Calculations on the gas-phase reaction PdMe2(cod) → PdMe2 + cod (cod: 1,5-cyclooctadiene) with PBE0-D3(BJ) yield a minimum Pd-C distance to the leaving ligand in the reactant of 2.259 Å, a maximum Pd–C bond distance to the dissociating ligand in the undissociated reactant of 2.299 Å, a summed Wiberg-Mayer bond order to the departing ligand of 0.92, a Q_Bader(L), L = leaving ligand, reactant geometry of 0.10 e and an electronic dissociation energy to frozen fragments of 206 kJ/mol.